Calculated properties

Within PET-OMAD-S (machine-learned potential), rhombohedral MgS5Zn4 (No. 160) is found to have a frequency of the lowest Γ-point optical mode (negative values denote imaginary frequencies) of 41.90 cm^-1.

tetragonal tin dioxide (No. 122) was studied in DFT (PBEsol), where its frequency of the lowest Γ-point optical mode (negative values denote imaginary frequencies) equals 109.7 cm^-1, its average high-frequency dielectric constant equals 3.028, its directionally averaged long-wavelength refractive index equals 1.740 and its double refraction (ne − no) equals 0.001. As measured, SnO2 (P42/mnm) has an electronic permittivity of 4.1 (approximate value) and a refractive index of 2 (mean index). As measured, SnO2 (cassiterite (rutile), P42/mnm) has a size of the birefringence of 0.097 (at 589 nm).

Within GFN1-xTB (tight binding), 2H-WS2 (P63/mmc) (+3% biaxial strain in the (0001) plane, other dimensions held) is found to have a frequency of the lowest Γ-point optical mode (negative values denote imaginary frequencies) of 20.22 cm^-1.

trigonal Mo7N8Ta (No. 156) was studied in MACE-MPA-0 (machine-learned potential), where its frequency of the lowest Γ-point optical mode (negative values denote imaginary frequencies) equals 47.69 cm^-1.

Within PET-OMat-S (machine-learned potential), orthorhombic B2Fe2NiPt (No. 42) is found to have a frequency of the lowest Γ-point optical mode (negative values denote imaginary frequencies) of -140.2 cm^-1.

SrMg4Al (P-6m2) was studied in SevenNet-l3i5 (machine-learned potential), where its frequency of the lowest Γ-point optical mode (negative values denote imaginary frequencies) equals 24.60 cm^-1.

orthorhombic N5Nb4Ta (No. 38) was studied in MACE-MPA-0 (machine-learned potential), where its frequency of the lowest Γ-point optical mode (negative values denote imaginary frequencies) equals 87.45 cm^-1.

CSiO4 (I-4) was studied in DFT (PBE), where its frequency of the lowest Γ-point optical mode (negative values denote imaginary frequencies) equals 220.5 cm^-1, its average high-frequency dielectric constant equals 2.675, its directionally averaged long-wavelength refractive index equals 1.635 and its double refraction (ne − no) equals 0.006.

Bi2Sb2Se3Te3 (Cm) (at 1.5 GPa) was studied in PET-MAD-S 1.6+D3(BJ) (machine-learned potential), where its frequency of the lowest Γ-point optical mode (negative values denote imaginary frequencies) equals 34.88 cm^-1.

Within CHGNet 0.3.0 (machine-learned potential), cubic calcium stannate (No. 221) (with the lattice vectors of SrSnO3) is found to have a frequency of the lowest Γ-point optical mode (negative values denote imaginary frequencies) of -214.3 cm^-1.

tetragonal InN3ScY (No. 107) was studied in DFT (PBEsol), where its frequency of the lowest Γ-point optical mode (negative values denote imaginary frequencies) equals 108.2 cm^-1.

SiGe (P-3m1) (-1.5% uniaxial strain along [0001]) was studied in DFT (PBEsol), where its frequency of the lowest Γ-point optical mode (negative values denote imaginary frequencies) equals 58.30 cm^-1.

Within r2SCAN+D3(BJ), InGaAlSb3 (P3m1) is found to have a frequency of the lowest Γ-point optical mode (negative values denote imaginary frequencies) of 16.24 cm^-1.

Within DFT (PBEsol), rhombohedral GaInO3 (No. 161) (+3% biaxial (0001) strain at constant perpendicular cell length) is found to have a frequency of the lowest Γ-point optical mode (negative values denote imaginary frequencies) of 120.9 cm^-1.

orthorhombic AlIn2P2Sb (No. 44) (ε_biax = +1.5% in the (100) plane) was studied in PET-OMAD-S (machine-learned potential), where its frequency of the lowest Γ-point optical mode (negative values denote imaginary frequencies) equals 54.13 cm^-1.

HgCdSb (F-43m) (on the lattice of AgCdSb) was studied in DFT-LDA, where its frequency of the lowest Γ-point optical mode (negative values denote imaginary frequencies) equals 123.2 cm^-1.

Within PET-MAD-S 1.6+D3(BJ) (machine-learned potential), CuZn2InSe4 (I-42m) (at 0.5 GPa) is found to have a frequency of the lowest Γ-point optical mode (negative values denote imaginary frequencies) of 61.58 cm^-1.

Within MACE-MPA-0 (machine-learned potential), tetragonal CdS2Zn (No. 115) (-1.5% [100] uniaxial strain) is found to have a frequency of the lowest Γ-point optical mode (negative values denote imaginary frequencies) of 66.65 cm^-1.

Within PET-MAD-S 1.6 (machine-learned potential), Hf2SeTe3 (Pm) is found to have a frequency of the lowest Γ-point optical mode (negative values denote imaginary frequencies) of 57.47 cm^-1.

MgTaNbO6 (P42nm) (+2.25% biaxial strain in the (001) plane) was studied in DFT (PBEsol), where its frequency of the lowest Γ-point optical mode (negative values denote imaginary frequencies) equals -49.73 cm^-1, its average high-frequency dielectric constant equals 5.515, its directionally averaged long-wavelength refractive index equals 2.348 and its double refraction (ne − no) equals 0.095.

Within SevenNet-l3i5 (machine-learned potential), tetragonal Au2InN (No. 123) (remark: doubtful: it relaxed to a cell whose proportions differ from the given one's by over 8%) is found to have a frequency of the lowest Γ-point optical mode (negative values denote imaginary frequencies) of -37.71 cm^-1.

Within r2SCAN+D3(BJ)-ATM, trigonal Al2K2O7Sb2 (No. 164) (+1.2% [1-100]/[0001] shear strain) is found to have a frequency of the lowest Γ-point optical mode (negative values denote imaginary frequencies) of 48.90 cm^-1, an average high-frequency dielectric constant of 3.042 and a directionally averaged long-wavelength refractive index of 1.744.

B2 AgMg (No. 221) (ε_biax = +0.75% in the (111) plane) was studied in SevenNet-0 (machine-learned potential), where its frequency of the lowest Γ-point optical mode (negative values denote imaginary frequencies) equals 166.6 cm^-1.

Within GFN1-xTB (tight binding), hcp copper (ε_biax = +1% in the (11-20) plane) is found to have a frequency of the lowest Γ-point optical mode (negative values denote imaginary frequencies) of 58.12 cm^-1.

Within DFT-LDA, CuAu-ordered AlAs2Ga (ε_biax = +2% in the (001) plane) is found to have a frequency of the lowest Γ-point optical mode (negative values denote imaginary frequencies) of 83.84 cm^-1.

trigonal AsGaPSb (No. 156) was studied in PET-OMat-S (machine-learned potential), where its frequency of the lowest Γ-point optical mode (negative values denote imaginary frequencies) equals 34.67 cm^-1.

rhombohedral CaGa3Ge3H3Sr2 (No. 146) was studied in DFT (PBEsol), where its frequency of the lowest Γ-point optical mode (negative values denote imaginary frequencies) equals 89.21 cm^-1.

Within MACE-MPA-0 (machine-learned potential), hexagonal CoPtSSe (No. 187) (remark: not the ground state) is found to have a frequency of the lowest Γ-point optical mode (negative values denote imaginary frequencies) of -65.36 cm^-1.

Pb2SSe (R-3m) (at 0.5 GPa) was studied in DFT-LDA, where its frequency of the lowest Γ-point optical mode (negative values denote imaginary frequencies) equals 42.09 cm^-1.

monoclinic BiIn4P2Sb (No. 8) was studied in PET-MAD-S 1.6 (machine-learned potential), where its frequency of the lowest Γ-point optical mode (negative values denote imaginary frequencies) equals 30.90 cm^-1.

An isolated sheet of Al2SSe was studied in MACE-MPA-0 (machine-learned potential), where its frequency of the lowest Γ-point optical mode (negative values denote imaginary frequencies) equals 70.99 cm^-1.

Within PET-OMat-S (machine-learned potential), rhombohedral H6LaNd (No. 166) is found to have a frequency of the lowest Γ-point optical mode (negative values denote imaginary frequencies) of 56.11 cm^-1.